Calculated properties

With PET-MAD-S 1.6 (machine-learned potential), we obtain for BGaSb₂ (space group P3m1, no. 156) a minimum optical phonon frequency ω_min at the Γ point (imaginary modes negative) of 62.38 cm⁻¹.